First-principles data

At the PBE level, Ga2PSb (space group R3m) shows a lowest zone-centre optic mode frequency (negative when imaginary) of 56.90 cm⁻¹. According to AM05, Ag2In2Bi (space group Cm) has a formation enthalpy of 0.1 eV/atom.